{"formula": "FeV(P₂O₇)₂", "sg": "P1", "xc": "r2SCAN+U", "NN P–O separation [Å]": 1.48, "NN V–O separation [Å]": 1.82, "NN Fe–O separation [Å]": 1.98}